At the r2SCAN+rVV10 level, a free-standing (110) slab of polar orthorhombic (Pca21) HfO₂ with 8 cation layers (polarization along c, H₂O adsorbed on both sides, 1 per side per 36 Å² surface cell) (remark: the same calculation in HSE06 missed its lab check; sensitive to the arrangement of H; the k-mesh can miss a band edge) shows an ionisation potential from the bulk valence band maximum averaged over the two faces of 6.51 eV.
According to HSE06 on r2SCAN+rVV10 geometries, an m-Hf₀.₅Zr₀.₅O₂ (001) slab in vacuum (P21/c, 8 cation layers) (alternating Hf and Zr planes, in-plane lattice parameters relaxed, as-cut areas used, clean surfaces) (remark: this method missed its lab check; the k-mesh can miss a band edge) has a bulk-referenced IP of the surface with the higher vacuum energy of 8.67 eV and a bulk-referenced ionization potential on the side with the lower vacuum level of 8.49 eV.
At the HSE06 on r2SCAN+rVV10 geometries level, a free-standing (001) slab of polar orthorhombic (Pca21) ZrO₂ with 6 cation layers (polar along c, added NH₂⁻/H⁺ ion pairs at 1 per 27 Å² cell, anion on the positive face and cation on the negative) (remark: this method missed its lab check; sensitive to the arrangement of H; the k-mesh can miss a band edge) shows a bulk-referenced IP on the positive side of the polarization of 6.18 eV and an ionisation energy from the bulk band edge (polarisation's negative face) of 7.52 eV.